Simulation summary

Task: estimate the PET-MAD-S 1.6 (machine-learned potential) result for lonsdaleite Si.
Answer: total energy with respect to the P43212 structure -229.6 meV atom⁻¹